With DFT-r2SCAN, we obtain for Ag2MgSiS4 [#121] a density-of-states mass of the electrons of 0.26 mₑ, a density-of-states mass of the holes of 3.10 mₑ, an electrons' least distance to the next band, among the states near their edge of 1.29 eV, an electron mass in the lightest direction of 0.26 mₑ, an electron mass in the heaviest direction of 0.29 mₑ and a distance from the electrons' edge to the other spin's of 0.00 eV.